Calculated properties

Calculations on VWS4 (space group P-6m2) with DFT (PBE) yield a density of states within about 0.2 eV of the Fermi level of 0.261 states/eV per atom, a spin polarisation near the Fermi level of -43.07 % and a largest spin moment on one atom of 0.950 μB.